Calculated properties

Hg2SbBr [R3m, #160] was studied in PBE+D3(BJ), where its ΔH_f equals -0.13 eV atom⁻¹.
B3AlN2Sb2 [P3m1] was studied in DFT (r2SCAN), where its ΔH_f equals 0.29 eV atom⁻¹.
ordered MgS0.8Te0.2 [R3m, #160] was studied in PET-OMAD-S+D3(BJ) (machine-learned potential), where its ΔH_f equals -1.32 eV atom⁻¹.
Li4NiTeO6 [C2] was studied in PBE+U, where its ΔH_f equals -2.01 eV atom⁻¹.
Within DFT (r2SCAN), InGaSiO4 [C2/m] is found to have a ΔH_f of -1.89 eV atom⁻¹.
An isolated sheet of SnMoS4 was studied in DFT-PBEsol, where its ΔH_f equals -0.44 eV atom⁻¹.
Within WC, VHfO4 [Cmmm, #65] (remark: doubtful: it includes the strain energy of another functional's geometry) is found to have a ΔH_f of -2.98 eV atom⁻¹.
Within PBE+U, Sn2NiLiO6 [C2/c, #15] is found to have a ΔH_f of -1.73 eV atom⁻¹.
Within MACE-MPA-0+D3(BJ) (machine-learned potential), ordered Si0.5Ge1.5N2O [P1, #1] is found to have a ΔH_f of -0.97 eV atom⁻¹.
Within DFT-PBE, AgSc2S4 [I4/mmm] is found to have a ΔH_f of -0.76 eV atom⁻¹.
Within PET-OMAD-S (machine-learned potential), Nb3Zr2CN4 [Immm, #71] is found to have a ΔH_f of -1.34 eV atom⁻¹.
Mn2PAs [P-6m2] was studied in DFT-PBEsol, where its ΔH_f equals -0.35 eV atom⁻¹.